Calculated properties

* Sr$_{3}$B$_{6}$O$_{11}$F$_{2}$ in P2$_{1}$, no. 4, F-on-O antisite defect, 2a position with (x, y, z) = (0.31, 0.02, 0.69): DD-RSH-CAM transition level above valence band (+1/-1) 7.13 eV, transition level below conduction band (+1/-1) 2.69 eV
* CsSi(P$_{2}$O$_{7}$)F in P2$_{1}$, no. 4, substitutional Ba on the Cs site: HSE transition level above valence band (+1/-1) 5.19 eV, transition level below conduction band (+1/-1) 2.08 eV, transition level above valence band (-1/-3) 5.94 eV, transition level below conduction band (-1/-3) 1.33 eV
* Bi$_{12}$SnO$_{20}$ in I23, no. 197, substitutional F on the O site, 8c site (0.39, 0.39, 0.39): r2SCAN with HSE06 band edges transition level above valence band (+1/-1) 2.52 eV, transition level below conduction band (+1/-1) 1.00 eV
* Ba$_{3}$InSe$_{4}$Br in I4/mcm, no. 140, Ba vacancy, 8h position, fractional coordinates 0.15, 0.65, 0: HSE (remark: further charges may be stable) transition level above valence band (+2/0) 0.71 eV, transition level below conduction band (+2/0) 2.44 eV, transition level above valence band (0/-2) 0.95 eV, transition level below conduction band (0/-2) 2.20 eV
* WSeS in P-6m2, no. 187, substitutional vanadium on the W site, 1a position with (x, y, z) = (0, 0, 0): r2SCAN+rVV10 with HSE06 band edges (remark: further charges may be stable) transition level above valence band (0/-1) 0.09 eV, transition level below conduction band (0/-1) 1.09 eV
* fluorite CaF$_{2}$, substitutional Y on the Ca site neighboring the F self-interstitial: HSE (remark: the host may rearrange around Y_Ca–F_i(-1); the host may rearrange around Y_Ca–F_i(-2)) transition level above valence band (-1/-2) 9.27 eV, transition level below conduction band (-1/-2) 0.18 eV
* Ge(TeO3)2 in P21/c, Te on Ge's site: HSE (remark: further charges may be stable) transition level above valence band (+2/0) 2.69 eV, transition level below conduction band (+2/0) 2.69 eV
* GaAl$_{7}$O$_{12}$ in R-3, no. 148, Ga vacancy: HSE (remark: further charges may be stable) transition level above valence band (+3/+2) 0.34 eV, transition level below conduction band (+3/+2) 7.11 eV, transition level above valence band (+2/+1) 0.81 eV, transition level below conduction band (+2/+1) 6.64 eV, transition level above valence band (+1/-1) 1.62 eV, transition level below conduction band (+1/-1) 5.83 eV
* Ba5SnTe6 in C2/m, Te on Sn's site: HSE (remark: further charges may be stable) transition level above valence band (+2/0) 0.84 eV, transition level below conduction band (+2/0) 1.46 eV, transition level above valence band (0/-2) 1.03 eV, transition level below conduction band (0/-2) 1.27 eV
* 3R-CuAlO$_{2}$, Al-on-Cu antisite defect: HSE transition level above valence band (-1/-2) 3.43 eV, transition level below conduction band (-1/-2) 0.05 eV
* Si-I, Au at a substitutional site neighboring Sb at a substitutional site: r²SCAN transition level above valence band (+1/0) 0.07 eV, transition level above valence band (0/-1) 0.57 eV
* SiAs$_{4}$Se$_{8}$ in F-43m, no. 216, Si vacancy: r2SCAN+rVV10 with HSE06 band edges transition level above valence band (0/-4) 0.40 eV, transition level below conduction band (0/-4) 0.63 eV
* Zn$_{4}$O(AsO$_{4}$)$_{2}$ in P2$_{1}$/c, no. 14, Zn vacancy, 4e (0.29, 0.74, 0.96): HSE transition level above valence band (+3/+2) 0.10 eV, transition level below conduction band (+3/+2) 3.70 eV, transition level above valence band (+2/0) 0.73 eV, transition level below conduction band (+2/0) 3.07 eV, transition level above valence band (0/-1) 1.15 eV, transition level below conduction band (0/-1) 2.65 eV
* Ge$_{2}$SiS$_{4}$ in P2$_{1}$/c, no. 14, Si vacancy: r2SCAN+rVV10 with HSE06 band edges (remark: further charges may be stable) transition level above valence band (+2/0) 0.73 eV, transition level below conduction band (+2/0) 2.31 eV, transition level above valence band (0/-2) 1.10 eV, transition level below conduction band (0/-2) 1.94 eV, transition level above valence band (-2/-4) 1.74 eV, transition level below conduction band (-2/-4) 1.31 eV
* 2H-MoS2 in P63/mmc, Pd on Mo's site: HSE transition level above valence band (0/-1) 0.62 eV, transition level below conduction band (0/-1) 0.84 eV
* CdZn$_{4}$Se$_{5}$ in R3m, no. 160, substitutional Cr on the Zn site, 3a position with (x, y, z) = (0, 0, 0.8): r2SCAN with HSE06 band edges (remark: further charges may be stable) transition level above valence band (+1/0) 0.54 eV, transition level below conduction band (+1/0) 1.37 eV, transition level above valence band (0/-1) 1.73 eV, transition level below conduction band (0/-1) 0.18 eV